Computed values

Calculations on trigonal Mg1 Te3 Zn2 (space group #156) with HSE06 yield a calculated minimum vertical band gap of 2.099 eV. With vdW-DF-cx, we obtain for the tetragonal ordered Hf₀.₅Zr₀.₅O₂ (110) surface (space group #88) (3.6 Å film) a calculated minimum vertical band gap of 3.727 eV. With SCAN, we obtain for the tetragonal Cl1 O1 Y1 (101) surface (space group #129) (9.9 Å film) a calculated minimum vertical band gap of 5.026 eV. Calculations on a sheet of Sb2S3 (space group C2/m) (1 layer) with HSE06@PBE yield a calculated minimum vertical band gap of 1.985 eV. Measurements on bulk Sb2S3 (Pnma) find a smallest direct gap of 1.72 eV (single crystal, direct, optical absorption).